DFT results

According to HSE06 on r²SCAN geometries, 3C-SiC (F-43m) with Bi on 3.12% of the C sites (1.5×10²¹ cm⁻³) (periodic array of neutral dopants, at the undoped r2SCAN lattice, no spin-orbit coupling) (remark: not checked against measurements; the valence band edge is ill-defined) has a mean energy of the Bi p level in the valence band (above the valence band edge) of -0.13 eV, a bottom of the Bi p level in the valence band (above the valence band edge) of -0.13 eV, a top of the Bi p level in the valence band (above the valence band edge) of -0.13 eV, a filling of the Bi p level in the valence band of 100 % and a share on Bi of the Bi p level in the valence band of 34 %.